Crystal & Space group & System & Method & Specific surface energy [J/m²] \\
\hline
NbPdGe & Pnma & (112) surface & r²SCAN+rVV10 & 2.00 \\